Calculated properties

crystal & space group & case & functional & remark & result & experiment \\
\hline
Ge6S7 & Cmcm & - & HSE & - & calculated band-gap energy 1.49 eV & - \\
Nd3CaTe4 & #221 & - & r²SCAN, from the optical spectrum & - & plasma frequency ω_p of the free electrons 4.90 eV & - \\
ReScB4 & #55 & - & r²SCAN & - & ρ 7.87 g/cm^3; decomposition energy (negative if stable) 77 meV atom⁻¹; cohesive energy of the solid 6.68 eV/atom; DOS at E_F 0.25 per eV per atom & - \\
VTiTlO5 & #62 & - & r²SCAN+U & - & total magnetic moment per atom 0.00 μ_B/atom & - \\
Cu2La2O5 & #2 & - & r²SCAN+U & - & bulk elastic modulus 145 GPa & - \\
FeB2P3O12 & #5 & - & r²SCAN+U & - & bulk elastic modulus 70 GPa & - \\
Fe2Mn5 & #65 & double counting: fixed, bands: r2scan, kelvin: 600 & r²SCAN+DMFT at 600 K with a fixed double counting, paramagnetic, with an assumed rate for phonons & - & ρ_DMFT(600 K) 102 μΩ cm; DMFT Seebeck coefficient at 600 K -7 μV/K & - \\
Mg2HfZr3N6 & P-1 & - & r²SCAN, from the optical spectrum & - & plasma frequency ω_p of the free electrons 4.84 eV & - \\
Re12Tl3Rb6Cs3Te29Se & #146 & - & r²SCAN+rVV10 & - & formation energy per atom -0.48 eV/atom & - \\
TiGeVO6 & #33 & - & r²SCAN+U & - & V/N 9.7 Å3/atom & - \\
B5CN4 & #71 & - & r²SCAN & - & shear modulus of elasticity 83 GPa; E-modulus 203 GPa & - \\
Ag2LaO4 & #15 & - & r²SCAN & - & formation energy per atom -1.49 eV/atom & - \\
SnPrNaSe3 & #44 & - & r²SCAN+rVV10 & 4f moments left out & total magnetic moment per atom 0.00 μ_B/atom & - \\
Ta4Na2O11 & #167 & non-spin-polarized & r²SCAN+U & - & ρ 7.69 g/cm^3 & Ta4Na2O11 (natrotantite, R-3c): density 7.706 g/cm³ (calculated from X-ray cell) \\
BeAl3As3Te & R3m & - & r²SCAN & - & total magnetic moment per atom 0.00 μ_B/atom & - \\
SrP3 & C2/m & - & r²SCAN & - & total magnetic moment per atom 0.00 μ_B/atom & - \\
In2MgCl6 & #146 & - & r²SCAN+rVV10 & - & ρ 3.28 g/cm^3; decomposition energy (negative if stable) 93 meV atom⁻¹; cohesive energy of the solid 3.19 eV/atom & - \\
LaKP2Se6 & #14 & - & r²SCAN+rVV10 & - & calculated band-gap energy 2.38 eV & - \\
ordered Hf0.5Ti0.5O2 & #88 & non-spin-polarized & r²SCAN & - & V/N 10.5 Å3/atom & - \\
CH2ClF & P21 & - & HSE06 with spin-orbit coupling & - & direct–fundamental bandgap difference ΔE_g in HSE06 with SOC 0.04 eV; HSE06-calculated overall uniaxial share of spin polarisation at the valence band edge 100 %; valence-band-edge valley splitting calculated with HSE06 0.000 meV; HSE06 Rashba fraction of the CBM spin texture 0.00 %; proportion of Rashba-type spin texture at the VB edge calculated with HSE06 0.00 % & - \\
Li8N6O20 & #14 & - & HSE & - & calculated band-gap energy 1.53 eV & - \\
Hf4Rb4Ge3O16 & #1 & - & r²SCANh & - & calculated band-gap energy 4.67 eV & - \\
CaTh2CuAs3Te & C2 & - & r²SCAN & - & formation energy per atom -1.23 eV/atom & - \\
La6Sr21O26 & #71 & - & r²SCAN & - & ρ 5.52 g/cm^3; decomposition energy (negative if stable) 71 meV atom⁻¹; cohesive energy of the solid 5.43 eV/atom; DOS at E_F 0.21 per eV per atom & - \\
ScMg3B8 & P6/mmm & - & phonons alone in PBEsol, at 300 K & - & 300 K mean free path of conduction electrons 14.7 nm & - \\
Ag2MgGeTe4 & Pmn21 & - & HSE & - & calculated band-gap energy 0.93 eV & - \\
Mo4Ge3Si & R3 & - & r²SCAN & - & total magnetic moment per atom 0.00 μ_B/atom & - \\
AlBe2MgAgTe5 & #1 & - & DD-RSH-CAM with spin-orbit coupling & - & calculated band-gap energy 2.84 eV & - \\
lutetium phosphate & #63 & - & r²SCAN & - & static dielectric constant ε_0 9.5 & - \\
V3GaCoSe8 & #160 & - & r²SCAN & - & bulk elastic modulus 61 GPa & - \\
V2O3F & #83 & - & r²SCAN+U & - & total magnetic moment per atom 0.50 μ_B/atom & - \\
ZnNiLa2P4 & #122 & - & r²SCAN & - & formation energy per atom -1.02 eV/atom & - \\